[r2SCAN+rVV10] CaTiO3 in the perovskite structure with 2 Y and 2 Al substituting for Ca and Ti, respectively, per 8 f.u., one quasi-random cell, stress-free, space group P1, pseudocubic axes a ≤ b ≤ c (remark: not checked against measurements; the perovskite cell's tilts and polarity may come from its cation order): average bond angle at anions shared by neighboring octahedra = 153.6 deg, maximum lattice angle deviation from 90° = 1.1 deg